Compound; Symmetry; Functional; Bulk modulus B0 [GPa]
orthorhombic Cs₂WSe₄; Pnma, #62; r2SCAN+rVV10; 16